r2SCAN predicts that In4Sn3Ta3S20 (Pm) (remark: the magnetic order is undecided) has a net magnetic moment μ of 0.03 Bohr magnetons per atom. r2SCAN gives Pt5Sb3 (Pbam) a net magnetic moment μ of 0.00 Bohr magnetons per atom.